{"compound": "(110) RuCoAl₂ surface", "space_group": "P4/mmm, tetragonal", "system": "8.2 Å thin film", "method": "LDA", "remark": "doubtful: it includes the strain energy of another functional's geometry", "surface energy σ [J m-2]": 2.7}